We ran HISS on ZnTiZrN (No. 10) and found that its calculated band gap is 0.00 eV.

When Zn₂Hg₂MgTe₅ (No. 44) is calculated with GGA-PBEsol, the lowest optical phonon at the zone centre (negative if imaginary) is 17.73 cm⁻¹.

When Rh₄Zr₄AsP₃ (No. 215) is calculated with GW (G0W0 from HSE06), the calculated band gap is 1.99 eV.

When Ti2Cu3 (C2/m) is calculated with r²SCAN, the density of states within about 0.2 eV of the Fermi level is 0.638 states/eV per atom, the Drude plasma energy (mean over directions) is 3.192 eV and the resistivity times mean free path, ρλ (mean over directions) is 15.28 10⁻¹⁶ Ω m².

When PbRu₂Cr (No. 166) (on the lattice of CrRu2Sn) is calculated with r²SCAN, the net magnetic moment is 0.00 μB per atom.

When AlLa (No. 139) is calculated with r²SCAN+rVV10, the density of states within about 0.2 eV of the Fermi level is 0.859 states/eV per atom.

We ran HSE on SrCaSb₂As₂ (No. 6) (on the lattice of BaSrSb2As2) (remark: doubtful) and found that its density of states within about 0.2 eV of the Fermi level is 0.271 states/eV per atom.

When FeBiO4 (Cmmm) is calculated with PBEsol+DMFT, the largest lasting moment of a d shell in the paramagnet is 4.659 μB and the largest instantaneous moment of a d shell is 4.693 μB.

We ran HSE on SnTl₂ZnP₄ (No. 121) and found that its density is 5.966 g/cm³, its mean distance to the nearest neighbour is 2.476 Å, its lattice constant a is 5.836 Å, its lattice constant c is 11.71 Å and its mean distance from Tl to its 4 nearest neighbours is 2.590 Å.

When GaB₄P₅ (No. 160) is calculated with HSE, the volume is 13.1 Å³ per atom.

When MoW₂GeC₄ (No. 156) is calculated with HSE (remark: without LO-TO splitting), the highest zone-center phonon frequency is 747 cm⁻¹.

We ran r²SCAN on NiRu₂Mo (No. 187) (at 6 GPa) and found that its lattice constant a is 2.699 Å, its lattice constant c is 8.340 Å, its density is 11.26 g/cm³, its mean distance to the nearest neighbour is 2.570 Å, its shortest distance from Ru to its first shell of neighbours is 2.536 Å and its longest distance from Ru to its first shell of neighbours is 2.699 Å.

When Pd₂NbHf₅ (No. 139) is calculated with GGA-PBEsol, the volume is 18.9 Å³ per atom.

When MoZr₇ (No. 123) is calculated with PET-OMat-S (machine-learned potential), the lowest optical phonon at the zone centre (negative if imaginary) is -45.89 cm⁻¹.

We ran r²SCAN on W₃MoGe₈ (No. 71) and found that its mean distance from Mo to its 10 nearest neighbours is 2.709 Å.

We ran B1WC on BeHF (No. 24) and found that its volume is 10.6 Å³ per atom.

We ran r²SCAN+D3(BJ) on V₂HfSrO₈ (No. 164) (remark: doubtful) and found that its hole mass (harmonic mean over directions) is 2.110 m_e.

When Al₃N₂Sb (No. 156) is calculated with HSE, the volume is 15.2 Å³ per atom.

When NbMoZrN₃ (No. 156) is calculated with optB88-vdW (remark: doubtful: it includes the strain energy of another functional's geometry), the formation energy is -1.12 eV per atom.

We ran GGA-PBEsol on Pb₃STeSe (No. 12) and found that its volume is 29.0 Å³ per atom.

We ran r²SCAN on LaGa2Si2 (P-3m1) and found that its formation energy is -0.40 eV per atom.

When Ru2AgCu3 (Amm2) is calculated with GGA-PBEsol, the formation energy is 0.47 eV per atom.

We ran HSE on SnHf₅Se₁₂ (No. 22) and found that its hole mass (harmonic mean over directions) is 0.541 m_e.

When WTa₄ (No. 166) (-4.5% uniaxial strain along [11-20], other dimensions held) is calculated with MACE-MPA-0 (machine-learned potential), the lowest optical phonon at the zone centre (negative if imaginary) is 128.6 cm⁻¹.